Calculated properties

* AgGa2Ir2MnTi2 in P-4m2, tetragonal: r2SCAN nearest-neighbour Ir–Ga distance 2.66 Å, nearest-neighbour Mn–Ga distance 2.66 Å, nearest-neighbour Ti–Ir distance 2.66 Å, nearest-neighbour Ti–Mn distance 2.66 Å, nearest-neighbour Ag–Ga distance 2.69 Å
* MoSe4Br in P-1: r2SCAN+SOC spin-orbit-induced spin splitting in the valence band 0.00 meV, valence-band linear Rashba/Dresselhaus spin-splitting coefficient 0.00 eV Å, magnitude of the conduction-band spin splitting 0.00 meV, k-linear conduction-band spin-splitting coefficient 0.00 eV Å
* Ga2K2O9P2 in P-1, triclinic: r2SCAN ΔE_f -2.34 eV/atom
* AcCrO4Cl in C2/m: r2SCAN atomic volume 19.5 Å³ per atom